Simulation summary

| Compound | Space group | System | Method | Calculated E_gap [eV] |
|---|---|---|---|---|
| LiPt₆Pd | P4/mmm | -2% [001] uniaxial strain | PW91 | 0.00 |